Calculated properties

Ge2N2O (space group Cmc21), (010) surface, 5.8 Å film / LDA (remark: doubtful: it includes the strain energy of another functional's geometry) / surface energy 1.75 J/m²